At the PBEsol ΔSCF on r2SCAN geometries level, the N-Na pair (N_O–Na_i) in alpha-quartz silica (charge 0, atom: N with 2 Si at 1.63 Å and 1 Na at 2.32 Å, part of the defect) (remark: such values missed their lab check) shows a N 1s core-level binding energy shift relative to substitutional N on the O site in charge state -1 of 1.27 eV.